Simulation summary

We ran HSEsol on PbTe2 (001) in Pa-3, No. 205 (film 11.4 angstroms in thickness) and found that its electron affinity (EA) is 3.74 eV.
We ran DFT (r2SCAN) on Zn6Ca5Sr in Cmmm, No. 65 and found that its calculated Eg is 0.00 eV.